bare cubic TaN(100), distorted, reaction MoO2Cl* → MoO2* + Cl* (further dissociation; following MoO2Cl2 → MoO2Cl* + Cl*; the grafted Mo is bonded to one N and one Ta of the surface), A = 1.54 nm² per surface cell by r2SCAN+rVV10 (remark: its electronic state is in doubt; other bonds change too; the ideal slab's distortion is peculiar to this cell; the saddle covers only a later part of the step; the saddle may be that of another motion; the starting surface has a lower form) → Bader charge of the reacting Ta atom at the transition state 2.32 e, Bader charge of the reacting Mo atom at the transition state 0.83 e, Bader charge of the reacting Cl atom at the transition state -0.67 e